| compound | symmetry | system | method | remark | result | experiment |
|---|---|---|---|---|---|---|
| gas-phase reaction SiF3CH3 → SiF3CH2 + H | - | - | ωB97M-V//PBE0-D3(BJ) | not checked against measurements | ΔH_rxn at 298 K 432.6 kJ/mol | - |
| gas-phase ion-pair formation e⁻ + CMe → C⁻ + CH3⁺ + e⁻ | - | - | B2GP-PLYP-D3(BJ)//ωB97X-D3(BJ) | not checked against measurements | thermodynamic threshold energy at 0 K 12.20 eV | - |
| t-phase ZrO2 (P42/nmc) with 18.8% Nd (cation-site basis) and 4.69% compensating O vacancies (O-site basis) | - | zero external stress, random alloy modelled by one Zr26Nd6O61 SQS | r2SCAN+rVV10 | not checked against measurements; the tetragonal cell is distorted, and is tetragonal only on average; nearer to cubic than to tetragonal | mean optical dielectric constant 4.92 | - |
| clean Cu(100) single-crystal surface | - | ordered monolayer of the thiol C11H24S (R-SH → RS* + ½ H2, R = undecyl), surface density 5.26 molecules per nm², 2 in each cell | BEEF-vdW on rev-vdW-DF2 geometries | not checked against measurements | WF of the uncoated surface 4.73 eV | - |
| α-AlF3(01-12) carrying one AlF3 adspecies | - | reaction Al* + 3 F* + HI(g) → AlF2I(g) + HF(g) at the added Al atom (originally bonded to 5 F), 1.92 nm² supercell | rev-vdW-DF2//r2SCAN+rVV10 | r2SCAN+rVV10 missed its lab check on which materials etch | ΔE_overall per atom removed 3.20 eV | - |
| 4H-silicon carbide | - | lithium-on-carbon substitution, 4H polytype, C k site, charge state -1, off-site Li resembling an interstitial-vacancy pair, free-carrier scattering neglected, directionally averaged | r2SCAN + T-matrix and Boltzmann transport | this method missed its lab check on dopants that give free carriers; the defect's scattering is probably a little low | phononic thermal conductivity at 300 K with 1 × 10¹⁷ defects per cubic centimeter 428 W/m-K; lattice thermal conductivity κL (300 K, 1e18 defects/cm³) 418 W/m-K; phonon thermal conductivity at 300 K and a defect density of 1 × 10¹⁹ cm⁻³ 354 W/m-K; κL at 300 K with 1 × 10²⁰ defects/cm³ 201 W/m-K | - |
| gaseous Al(SiMe3)Cl | - | name: chloro(trimethylsilyl)aluminium | ωB97M-V without VV10//ωB97X-D3(BJ) | not checked against measurements | mean static electronic polarisability 18.4 Å³ | - |
| gaseous tris(tert-butoxy)(hydroxy)silane (Si(OH)(OtBu)3) | - | C atom (bonded to 3 H and C; one of 9 alike), molecule in vacuo | r2SCAN on r2SCAN+rVV10 geometries | - | Q_Bader of C (ground state) 0.00 e; QTAIM charge of C in the presence of the core hole, including the hole's charge -1.14 e; highest minus lowest initial-state C 1s core-level shift (CLS) among like atoms 0.14 eV | - |
| B1 magnesium oxide | - | hydrogen interstitial paired with a hydrogen interstitial, charge +1, spin 1/2, about D2h symmetry, nucleus: O with 1 H at 1.11 Å and 4 Mg at 2.02 to 2.14 Å, with the most spin, mean of 2 alike | HSE | this charge is never the stable one | ¹⁷O hyperfine coupling (Axx + Ayy + Azz)/3 -191 MHz; oxygen-17 anisotropic hyperfine constant b, defined by A∥ = a + 2b -38.8 MHz; CQ(¹⁷O) -5.30 MHz; electric field gradient asymmetry parameter 0.07; spin-up minus spin-down electron count in the atom's Voronoi cell 0.223 electrons; spin-up minus spin-down s occupation in the atom's PAW sphere 0.022 electrons | - |
| amorphous Ta2O5 | - | reaction Ta-O + HF → Ta-F + H-O of one molecule with one Ta-O bond, at one 2.01 Å bond picked for a low transition state, with the attacked Ta bonded to 5 O, and the leaving O to 3 Ta at angles of 100° and 141° to the bond | r2SCAN+rVV10 | a learned potential made the glass; the attacked bond doesn't fully break | transition-state ΔZPE with respect to the free molecule and the bare glass 0.00 eV; change in zero-point energy on reaction (from the free molecule and the empty glass) 0.12 eV | - |
| HCN on Rh(111) | - | - | rev-vdW-DF2 | this method missed its lab check | chemisorption or physisorption energy (negative if bound) -1.53 eV; formation energy w.r.t. CH4(g) + NH3(g) + H2(g) 1.68 eV | - |
| amorphous phase of In-Ga-Zn-O with 2:1:3 cation stoichiometry | - | O atom (bonded to 1 In, 1 Ga and 2 Zn at 1.90 to 2.12 Å), defect-free, melt-quenched sample 2 | r2SCAN with semicore states | such values missed their lab check; a learned potential made the glass | ¹⁷O quadrupole coupling C_Q (eQV_zz/h) -3.24 MHz | - |
| uncovered (0001) face of ruthenium | - | C atom (in C14H16Ru; bonded to 3 C and Ru; one of 2 alike) of reacted Ru(EtCp)2 (split into C14H16Ru (on Ru) and 2 × H (on Ru)), at a coverage of 0.99/nm² | r2SCAN on r2SCAN+rVV10 geometries | other products may be lower; the hole is probably overscreened in this small cell | QTAIM charge of C in the presence of the core hole, including the hole's charge -1.20 e; Bader electron gain ΔN of the adsorbate in response to core ionization (overestimates the transferred charge) 0.67 | - |
| amorphous Al2O3 with 7.2 OH per nm² | - | tricarbonyl(cycloheptatriene)molybdenum adsorbed on a full inhibitor layer of butylphosphonic acid (bound by BuPO3H2 + OH* → PC4H10O3* + H2O; 5.4 per nm²), 1.11 nm² cell, gas at 10 Pa | transition-state theory on r2SCAN+rVV10 | not checked against measurements; one patch of a glass that a learned potential made; the reference layer relaxed to a lower form; the slab has a lower form; with estimated vibrations | log₁₀ of the equilibrium fractional surface coverage of the undissociated molecule at 250 °C, reactions excluded -7.5 | - |
| amorphous InZnO_x (In/Zn = 1/3) | - | O atom (bonded to 2 In and 2 Zn at 2.00 to 2.29 Å), defect-free, melt-quenched sample 3 | r2SCAN with semicore states | such values missed their lab check; a learned potential made the glass | ¹⁷O quadrupole coupling C_Q (eQV_zz/h) 1.76 MHz | - |
| Si(100)-(2×1), with one H on each dimer atom | - | band of the symmetric Hf-Cl stretch of Cl bonded to Hf (one mode per cell) at the reacting site after the step Si-H* + HfCl4 → Si-HfCl3* + HCl, 1.2 nm² cell | r2SCAN+rVV10 | the product may have lower forms | average length of the stretching bonds 2.304 Å; longitudinal Cartesian force constant between the bonded atoms 16.1 eV/Å² | - |
| the reaction Mo(C6H6)2* → Mo(cyclo[CCHCHCHCHCH])(C6H6)* + H* on Mo(110) precovered with 4.6 O per nm² | - | 1.75 nm² cell | harmonic transition-state theory on RPBE//rev-vdW-DF2 | any barrier to entering the layer is left out; may be too fast, as any rise to the separated fragments isn't counted | log₁₀ of the reaction probability per gas-surface collision at 300 °C, without blocking by the layer -9.1 | - |
| the transition state of the gas-phase reaction Si(CH3)3(N(CH3)2) + Si(OH)(OSiH3)3 → Si(CH3)3(OSi(OSiH3)3) + HN(CH3)2 | - | singlet path; second reactant: a molecular model of a lone silanol; surface modeled: silica | ωB97X-D3(BJ) | - | imaginary frequency ν‡ (absolute value) 105 1/cm; Hirshfeld charge of the first reactant fragment 0.40 e | - |
| wurtzite ZnO | P63mc | Cu on Zn's site | HSE | this method missed its lab check on levels | FWHM at 300 K of the luminescence from electron capture by a centre of charge +1 0.56 eV | - |
| H3PO4-induced Si–Si bond scission in the silicon model cluster Si(SiH3)(OH)2–SiH3 in the aqueous phase | - | direct mechanism with no adduct intermediate, 3 additional explicit waters, etchant concentration 1 mol/L | ωB97M-V/C-PCM//B3LYP-D4 | this method missed its lab check | relative Gibbs energy of the pre-reactive complex (25 °C, separated reactants as zero) 10.9 kJ/mol; ΔGTS vs. isolated reactants (Si–O formation + Si–Si scission + 3 H transfers, T = 25 °C) 95.9 kJ/mol; relative Gibbs energy of the post-reaction complex (25 °C, separated reactants as zero) -99.3 kJ/mol | - |
| tantalum nitride (TaN) | P-62m, #189 | - | rev-vdW-DF2 | not checked against measurements | E_f -1.32 eV/atom | TaN (phase not stated): formation enthalpy = -243.3 kJ/mol (298 K) |
| wurtzite AlN co-doped with Ga (4.17% of cation sites) and Y (4.17% of cation sites) | - | unstressed single-domain crystal, disorder represented by a single Al44Ga2Y2N48 quasirandom cell | r2SCAN+rVV10 | not checked against measurements | e33 1.55 C/m2; e31 -0.61 C/m2; e15 -0.35 C/m2; e31,f -1.10 C/m2 | - |
| the second intermediate in the aqueous oxidation of the Si-Si bond of SiH2(OH)-SiH(SiH3)2 (a cluster model of silicon) by peracetic acid | - | 3 further explicit waters, etchant at 1 mol/L, multistep oxidation; at this point: adduct | B3LYP-D4/C-PCM | - | distance between the central Si and the leaving Si 2.358 Å | - |
| a-InGaZnO4 obtained at a quenching rate of 270 K ps⁻¹ | - | O atom (bonded to 2 Ga and 1 Zn; 3.55 Å from the defect) at an O vacancy holding two H (charge 0; as two H on metals; the missing O was bonded to 2 In and 2 Zn; nearest metals Zn at 1.8 Å, Zn at 2.0 Å, In at 2.2 Å, Ga at 3.4 Å and Ga at 3.5 Å) | r²SCAN | such values missed their lab check; a learned potential made the glass; includes a lasting rearrangement of the glass | ¹⁷O quadrupole coupling C_Q (eQV_zz/h) 5.97 MHz; quadrupolar asymmetry parameter ηQ 0.71 | - |